AlN, substitutional Cr impurity at the Al site
functional: r²SCAN with HSE06 band edges
remark: less sure for a partly filled d or f shell; the host's gap may be too narrow; this method missed its lab check
(-/2-) double acceptor level above the valence band: 5.11 eV
(-/2-) double acceptor level below the conduction band: 0.49 eV

atomic H adsorbed on Ir(111), with a quarter layer of O in fcc hollows (2×2), surface concentration 0.98E14 cm-2
functional: r²SCAN+rVV10
remark: not checked against measurements
E_slab+ads − E_slab − E_ads,free: -2.93 eV
E_ads (vs. ½ H₂): -0.60 eV

GaN, complex formed by a substitutional F impurity at the N site and a Ga-site vacancy, charge 0, spin 1/2, about C1 symmetry, nucleus: Ga with 4 N at 1.94 to 1.95 Å, 4.74 Å from the atom with the most spin
functional: PBEsol on HSE06 geometries
remark: rough, as it's sensitive to the k-mesh; the isotropic part lacks core polarization
A_iso(⁶⁹Ga): 7.37 MHz
⁶⁹Ga anisotropic hyperfine parameter b (A∥ = a + 2b): 1.66 MHz

intermediate in the aqueous cleavage of the Si-O bond of SiH3-OH by H3PO4, 3 further explicit waters, etchant at 1 mol/L, associative path; at this point: adduct
functional: B3LYP-D4/C-PCM
d(Si–O) for the bond to the leaving group: 2.278 Å

the Σ11 (554)/(-1-18)[1-10] asymmetric tilt grain boundary in fcc Al
functional: DFT (r2SCAN)
remark: this method missed its lab check
grain boundary energy: 0.478 J m-2
volume expansion per unit grain boundary area: 0.26 Å

amorphous Si₃N₄ surface terminated with 4.3 NH₂ and 4.3 NH per nm², etch step (*N)3Si(NH2) + HF(g) + H2O(g) → (*N)3SiF + H2O(g) + NH3(g) (HF replacing NH2, with H2O as the proton's relay), at the Si atom initially coordinated to four N atoms at 1.72, 1.75, 1.77 and 1.77 Å, breaking the 1.72 Å bond, 1.16 nm² supercell
functional: r²SCAN+rVV10
remark: one patch of a glass that a learned potential made; one site of one small amorphous model; the surface is metastable, as it has a lower form
calculated gap between the highest occupied and lowest unoccupied levels of the thin slab before reaction, including surface states: 3.74 eV

gas-phase reaction SiH3(NSi2H6) + H2O → SiH2(NSi2H6)(OH) + H2, NSi2H6: disilylamido
functional: PBE0-D3(BJ)
remark: not checked against measurements; the barrier from the reactants' complex may be much higher
enthalpy of activation at 298 K (one step, relative to separated reactants): 117.8 kJ mol⁻¹
entropy change from separated reactants to the transition state of one step (298 K, 1 bar): -154 J/(mol K)

Pd(acac)2 on a hydroxylated α-Al₂O₃(0001) slab with 15.3 nm⁻² bridging OH, intact molecule, surface coverage 0.73 nm^-2
functional: rev-vdW-DF2//r²SCAN+rVV10
remark: not checked against measurements
E_slab+ads − E_slab − E_ads,free: -1.41 eV